AM05 run on VHfZrNbO8 (I-4), at 3 GPa finished: largest spin moment on one atom = 1.417 μB
PBEsol run on Y6CoBr10 (P-1, #2), -3% [100] uniaxial strain (remark: doubtful: the cells may differ in a second way, such as a distortion that only some of them made, so their differences needn't come from the stated change) finished: largest spin moment on one atom = 0.128 μB, energy relative to the unstrained cell = 4.677 meV/atom, uniaxial stress, positive in tension = -1.036 GPa
PBE+U run on La3NiPbO8 (Cmcm, #63) finished: largest spin moment on one atom = 2.040 μB
HSE03 run on rhombohedral LaFeO3 (R-3c), spins ferromagnetic finished: largest spin moment on one atom = 4.245 μB; vs experiment: LaFeO3 (Pnma): ordered moment = 4.6 μB (for Fe)